BaPbZrHfO6 in Pmmm by PBEsol -> calculated minimum direct band gap 3.605 eV
IrRh in Pmmm by WC -> DOS within ~0.2 eV of EF 1.117 states/eV per atom